Computed values

* rhombohedral Mn3Fe3Si2 (R3m, no. 160): r²SCAN relative change in magnetic moment per unit volumetric strain, (dM/M)/(dV/V) 1.03, bulk modulus −V(∂P/∂V) 138 GPa
* rhombohedral Mg2FeCo3 (R-3m, no. 166): r²SCAN main component V_zz of the EFG tensor at Co -4.37 ×10²¹ V/m², η of the EFG at Co 0.10, size of the Co NMR quadrupolar coupling C_Q 44.4 MHz, highest ν_NQR(Co) 9.51 MHz
* orthorhombic CaLaAuSe3 (Cmcm, no. 63): r²SCAN+rVV10 stiffness coefficient c11 107 GPa, stiffness coefficient c12 37.3 GPa, stiffness coefficient c13 25.1 GPa, stiffness coefficient c22 76.6 GPa, stiffness coefficient c23 37.5 GPa, stiffness coefficient c33 84.8 GPa
* C5H5AuClNO (P-1): r²SCAN+rVV10 electron effective mass 4.20 m₀
* tetragonal Ra2ZnGe2O7 (P-421m, no. 113): r²SCAN convex hull distance ΔE_hull 0.0 meV/atom, cohesive energy E_c 4.99 eV/atom, crystal density 6.29 g/cm^3, formation enthalpy with spin-orbit coupling -2.319 eV/atom
* K2CuP3S9 (P21/c): r²SCAN+rVV10 avg. Bader vol. (K) 22.4 Å^3, avg. Bader vol. (Cu) 13.6 Å^3, avg. Bader vol. (P) 10.2 Å^3, avg. Bader vol. (S) 30.3 Å^3
* orthorhombic Sc6Ni5Ag (Cmmm, no. 65): r²SCAN d_NN(Sc–Ni) 2.69 angstrom, d_NN(Sc–Ag) 2.81 angstrom
* La5Rh2Ga (I4/mcm): r²SCAN total magnetic moment per atom 0.15 μB per atom
* monoclinic La8RuRh2Pt (P2/m, no. 10): r²SCAN ΔH_f -0.58 eV/atom
* K2AcBiS4 (P2/m): r²SCAN shifted to the HSE06 gap + spin-orbit coupling calculated offset of the absorption onset above the band gap 0.21 eV, direct absorption edge (α = 10 μm⁻¹) 2.83 eV, direct absorption coefficient at 589 nm 0.00 per μm, ideal solar cell efficiency for a 0.5 μm thick absorber with direct absorption only 12.1 %
* orthorhombic lanthanum diselenide (Pma2, no. 28): r²SCAN + spin-orbit coupling valence-band spin splitting 20 meV, CB spin splitting 0.00 meV
* monoclinic vanadyl phosphate (P21/c, no. 14): r²SCAN + spin-orbit coupling valence-band spin splitting 0.00 meV, VB spin-splitting coefficient α 0.00 eV Å, CB spin splitting 0.00 meV, conduction-band spin-splitting coefficient α 0.00 eV Å
* RbKSnSe3 (P-1): r²SCAN+rVV10 shifted to the HSE06 gap calculated offset of the absorption onset above the band gap 0.05 eV, direct absorption edge (α = 10 μm⁻¹) 3.05 eV, direct absorption coefficient at 589 nm 0.00 per μm, ideal solar cell efficiency for a 0.5 μm thick absorber with direct absorption only 8.8 %
* orthorhombic C3H10N2O5 (Pna21, no. 33): r²SCAN+rVV10 splitting of the top two valence bands 0.00 eV
* triclinic C24H26N4O14Zn (P-1, no. 2): r²SCAN+rVV10 nitrogen 2p occupation number per atom 2.2, normalized first moment of the occupied N 2p projected density of states about the VBM -7.47 eV, hydrogen 1s occupation number per atom 0.6, normalized first moment of the occupied H 1s projected density of states about the VBM -6.13 eV, zinc 3d occupation number per atom 10, normalized first moment of the occupied Zn 3d projected density of states about the VBM -3.84 eV
* monoclinic Cu3(OH)2F4 (P21/c, no. 14): r²SCAN stiffness coefficient c11 102 GPa, stiffness coefficient c12 37.7 GPa, stiffness coefficient c13 46.5 GPa, stiffness coefficient c22 83.8 GPa, stiffness coefficient c23 61.3 GPa, stiffness coefficient c33 153 GPa